Crystal & System & Theory & Remark & Electric quadrupole coupling constant C_Q of the O-17 nucleus [MHz] \\
\hline
amorphous InGaZnO4 (cooled at 270 K/ps) & O atom (bonded to 1 In, 1 Ga and 2 Zn; 3.26 Å from the defect) at interstitial H (charge -1; as a hydroxyl; nearest metals Zn at 2.4 Å, Zn at 2.4 Å, In at 2.5 Å, Ga at 2.6 Å and In at 2.6 Å) & HSE06 on r2SCAN geometries & such values missed their lab check; a learned potential made the glass; metals trap two of the electrons, and in HSE06 such forms are almost never as stable as charge +1 & -3.51 \\